Calculated properties

| compound | symmetry | case | functional | remark | total magnetization of the cell [μ_B] | maximum local spin moment [μ_B] |
|---|---|---|---|---|---|---|
| Zn2Sr2Sb2O | P63/mmc, hexagonal | neutral Sr_i defect, 42-atom host supercell | MS-B86bl | doubtful | 0.433 | 0.008 |
| CdI2 | - | Ag_Cd defect in a sheet, sublattice concentration 1/16 | AM05 | - | 1 | 0.167 |
| BaPbHf2O6 | Amm2 | In substituting for Hf, 1 in 6 | r2SCAN+rVV10 | - | 1 | 0.098 |
| Ga2Te3 | I41md, tetragonal | P_Te defect (2-fold site), sublattice concentration 1/18 | SOGGA | doubtful: the moment doesn't fit the electron count, so bands are partly filled on this k-mesh | 0.769 | 0.251 |
| Zn2Cd3MgO6 | Pm, monoclinic | Cu_Zn defect (site 1 of 2), sublattice concentration 1/4 | WC | - | 1.031 | 0.545 |
| Zn4Mg3S2Se5 | R3m, rhombohedral | As_S defect (next to 4 Zn), sublattice concentration 1/6 | DFT (r2SCAN) | - | 1 | 0.316 |
| tetragonal NbKO3 | - | Eu_K defect, 16.7% Eu substitution | DFT (r2SCAN) | doubtful | 6.733 | 6.703 |
| 8H-SiC | P63mc | Zn substituting for Si (site 4 of 4), 3.12% Zn | GAM | doubtful: the moment doesn't fit the electron count, so bands are partly filled on this k-mesh | 0.625 | 0.076 |